DFT results

PBE0-D3(BJ)//ωB97X-D3(BJ) run on the gas-phase dissociation Cu(NEtMe) → Cu + NEtMe (remark: not checked against measurements) finished: bond dissociation energy at 0 K = 1.74 eV
r2SCAN+rVV10 run on H-passivated Si(100)-2×1 with each dimer atom bonded to one H, reaction Ru(chd)(CO)3 → Ru(chd)(CO)2* + CO (Ru(chd)(CO)3 = tricarbonyl(1,3-cyclohexadiene)ruthenium), surface cell area 1.18 nm² (remark: this method missed its lab check on barriers) finished: activation barrier (from the adsorbed state) = 1.52 eV, transition-state energy (relative to the separated reactants) = 1.04 eV
transition-state theory on ωB97M-V//r2SCAN+rVV10 run on NH₂/OH/NH-terminated amorphous Si₂N₂O (1.7, 3.4 and 3.4 groups/nm², respectively), reaction O-H* + B2H6 → O-BH2* + BH3* + H2 (with further changes of bonds), cell footprint 1.18 nm², gas pressure set to 10 Pa (remark: r2SCAN+rVV10 missed its lab check on sticking probabilities; a lower path may exist; its edge-sharing tetrahedra may be unusually reactive; one patch of a glass that a learned potential made; other bonds change too; the slab has a lower form) finished: log10 of the net rate per site in s⁻¹, ignoring competing reactions (150 °C) = -5.8, log10 of the net rate per site in s⁻¹, ignoring competing reactions (250 °C) = -4.5, log10 of the net rate per site in s⁻¹, ignoring competing reactions (350 °C) = -3.6, log10 of the net rate per site in s⁻¹, ignoring competing reactions (450 °C) = -2.9
r2SCAN + harmonic transition-state theory run on V_O near the a-HfO₂/a-In₃GaZn₂O₈ interface, 0.5 Å into the amorphous In3GaZn2O8 from interface 1, total charge +1, reaction: H in the O vacancy → the vacancy + H on a nearby anion (remark: one path at one site in one model; only H's modes are counted; no tunnelling; not checked against measurements) finished: kinetic isotope effect on the forward rate, hydrogen over deuterium (at 125 °C) = 1.9, kinetic isotope effect on the forward rate, hydrogen over deuterium (at 400 °C) = 1.6
DFT-HSE06 run on β-silicon carbide, P incorporated on the Si sublattice neighboring a C-site vacancy, lowest-energy configuration for each charge state (remark: not checked against measurements) finished: lowest principal value of the elastic dipole (positive if it expands the crystal) (charge 0) = -19.3 eV, middle principal value of the elastic dipole (positive if it expands the crystal) (charge 0) = -2.1 eV, highest principal value of the elastic dipole (positive if it expands the crystal) (charge 0) = 11.6 eV
DFT-r2SCAN run on amorphous oxide with a metal composition of In:Ga:Zn = 1:1:2, In atom (bonded to 6 O at 2.08 to 2.27 Å), no defects, quench #1 (remark: such values missed their lab check, which had only other elements; a learned potential made the glass) finished: quadrupole coupling C_Q of ¹¹⁵In = -182 MHz, field-gradient asymmetry η = 0.26
DFT-HSE06 run on corundum (alumina), N incorporated on the O sublattice neighboring an O-site vacancy, charge +2, spin 1/2, about C1 symmetry, nucleus: Al with 4 O at 1.80 to 1.92 Å and 1 N at 1.92 Å, 1.92 Å from the atom with the most spin (remark: the isotropic part lacks core polarization) finished: isotropic ²⁷Al hyperfine coupling a = -19.9 MHz, axial ²⁷Al hyperfine coupling b (A∥ = a + 2b) = 1.29 MHz
r2SCAN+rVV10 run on glassy SiO_x at x = 1.5 (Si₄₄O₆₆ structural model), reaction Si-Si + HF → Si-F + H-Si of one molecule with one Si-Si bond, at one 2.42 Å bond picked for a low transition state, with the attacked Si bonded to 2 O and 2 Si, and the leaving Si to 2 O and 2 Si at angles of 101°, 105° and 125° to the bond, with the molecule beside it, before it reacts (remark: the glass is a bond-switching model) finished: distance from the attacked Si to the leaving Si = 2.42 Å, distance from the attacked Si to the molecule's F = 5.10 Å, distance from the molecule's F to the transferred H = 0.95 Å, distance from the leaving Si to the transferred H = 4.43 Å
rev-vdW-DF2 run on RuO₄(ads) → RuO₃(ads) + O(ads) on Ru(0001) at a NH precoverage of 5.9 nm⁻², supercell area of 1.02 nm² (remark: this method missed its lab check on clean surfaces' barriers) finished: energy of the transition state relative to the gas-phase reactant = -4.03 eV
PBE0-D3(BJ)//ωB97X-D3(BJ) run on gas-phase dissociative electron attachment e⁻ + GeMe2(vinyl) → GeMe2 + C2H3⁻ (remark: not checked against measurements; a structure keeps a stray imaginary mode) finished: thermochemical threshold energy at 0 K = 2.00 eV
ωB97M-V//ωB97X-D3(BJ) run on gas-phase ion-pair formation e⁻ + CH2(SiMe3)2 → (CH3)3SiCH2Si(CH2)(CH3)2⁺ (rearranged) + H⁻ + e⁻, parent molecule: bis(trimethylsilyl)methane (remark: not checked against measurements) finished: thermochemical threshold energy at 0 K = 9.29 eV
ωB97X-D3(BJ) run on gaseous Fe(CO)3(PH3)⁻, doublet, anion of: tricarbonyl(phosphine)iron finished: largest C-Fe-P angle = 116 degrees
rev-vdW-DF2 run on SiH2F2 adsorbed on Si-terminated tetragonal WSi2(112) finished: zero-point energy change on adsorption = 0.01 eV, net Bader charge on the adsorbate = -0.05 e, work function change on adsorption (one adsorbate per 1.24 nm²) = 0.27 eV, highest harmonic wavenumber of the adsorbate = 2213 cm-1
HSE06 (partly with r2SCAN force constants) + T-matrix and Boltzmann transport run on zinc oxide, Sn incorporated on the Zn sublattice, charge state +2, free-carrier scattering neglected, directionally averaged (remark: the same calculation in r2SCAN missed its lab check on dopants that give free carriers; the defect's scattering is probably a little low; the change in the bonds probably reaches beyond the atoms calculated) finished: threshold defect concentration (lowering the lattice thermal conductivity at 300 K by 10%) = 2e+19 cm⁻³, threshold defect concentration (lowering the lattice thermal conductivity at 300 K by 50%) = 3.1e+20 cm⁻³
rev-vdW-DF2 run on decomposition of surface-bound MoOF₂ to surface-bound MoOF and fluorine adatom on Mo(111) (remark: this method puts whole depositions too far uphill) finished: reaction energy (each species adsorbed separately) = 0.10 eV
rev-vdW-DF2//r2SCAN+rVV10 run on amorphous Si₃N₄ surface bearing 4.3 fluorine atoms and 4.3 NH groups per square nanometer, etch step (*N)SiF3 + HCl(g) → *NH + SiClF3(g) (HCl breaking the last Si-N back bond; once the site has reacted with 2 HF), at the Si atom initially coordinated to three F at 1.57, 1.57 and 1.58 Å and one N at 1.68 Å, breaking the 1.68 Å bond, 1.16 nm² supercell (remark: not checked against measurements; its edge-sharing tetrahedra may be unusually reactive; one patch of a glass that a learned potential made; one site of one small amorphous model; the reference surface relaxed to a lower form; the surface is metastable, as it has a lower form) finished: reaction energy (from the separated reactants to the separated products) = 0.10 eV, reaction energy (from the separated reactants to the adsorbed products, before desorption) = -0.19 eV, desorption energy of the gaseous product = 0.29 eV
HSE06+rVV10 on r2SCAN+rVV10 geometries run on one In atom on free-standing nanoporous graphene with a H-terminated one-ring pore (6 C atoms removed, 6 rim atoms each bonded to one H) (remark: not checked against measurements) finished: barrier to pass through the sheet from where it lands = 2.50 eV
r2SCAN-D4//ωB97X-D3(BJ) run on gaseous ZrCl2(OH), name: dichloro(hydroxo)zirconium (remark: not checked against measurements) finished: vertical ionization energy = 7.56 eV, adiabatic ionization energy = 7.32 eV, vertical electron affinity = 0.67 eV, adiabatic electron affinity = 0.82 eV, anion vertical detachment energy = 1.04 eV
LAK on r2SCAN geometries run on amorphous oxide with a metal composition of In:Ga:Zn = 4:2:3, In atom (bonded to 6 O; 2.60 Å from the defect) at interstitial H (charge -1; as a hydroxyl; nearest metals Zn at 2.4 Å, In at 2.6 Å, In at 2.6 Å, In at 3.0 Å and In at 3.0 Å) (remark: such values missed their lab check, which had only other elements; a learned potential made the glass; it may ionize in a larger cell; metals trap two of the electrons, and in HSE06 such forms are almost never as stable as charge +1; includes a lasting rearrangement of the glass) finished: quadrupole coupling C_Q of ¹¹⁵In = 245 MHz
ωB97M-V//ωB97X-D3(BJ) run on gaseous MoCl5(NHMe2), name: pentachloro(dimethylamine)molybdenum finished: Mo 4d share of the extra electron's orbital in the relaxed anion = 66 %, Cl 3p share of the extra electron's orbital in the relaxed anion = 31 %, root-mean-square radius of the extra electron's orbital in the relaxed anion = 1.7 Å
DFT-r2SCAN run on Ta₃Be₂ in P4/mbm, r2SCAN-relaxed structure finished: product ρλ of resistivity and mean free path (constant mean free path, along a) = 11.7 ×10⁻¹⁶ Ω m², product ρλ of resistivity and mean free path (constant mean free path, along c) = 6.92 ×10⁻¹⁶ Ω m², product ρλ of resistivity and mean free path (constant mean free path, from the conductivity's mean over directions) = 9.50 ×10⁻¹⁶ Ω m²
HSE06 on r2SCAN+rVV10 geometries run on Sm-doped polar orthorhombic Hf₀.₅Zr₀.₅O₂ (Pca2₁) with Sm on 6.25% of cation sites and charge-compensating vacancies on 1.56% of O sites, unstressed, one Hf₁₅Zr₁₅Sm₂O₆₃ SQS, uniform polarization inversion, polar → tetragonal → reversed polar (remark: not checked against measurements; the tetragonal structure is distorted) finished: switching barrier = 50.1 meV per formula unit
r2SCAN+rVV10 run on one Bi adatom on unsupported graphene with a four-atom hole (a C and its three first neighbours) whose 6 dangling bonds are each passivated by one H, as adsorbed (remark: this method missed its lab check) finished: distance from the sheet's mid-plane = 1.82 Å
PBE0-D3(BJ)//ωB97X-D3(BJ) run on gas-phase ligand-exchange reaction NbBr₅ + SiH₂Cl₂ → NbBr₄Cl + SiH₂BrCl (remark: not checked against measurements) finished: reaction enthalpy at 298 K = 5.3 kJ/mol